Compound; Case; Theory; Remark; Surface stress f along the 5.09 Å cell axis (f > 0 for tension) [N/m]; Tension-positive surface stress at right angles to the cell's 5.09 Å side [N/m]; Absolute in-plane shear surface stress parallel to the 5.09 Å cell edge [N/m]
a free-standing (011) film of 8 cation layers cut from monoclinic (P21/c) HfO2; with 1 × (O replaced by 2 Cl) on each face per 37 Å² cell; r2SCAN+rVV10; not checked against measurements; -1.61; 1.47; 0.43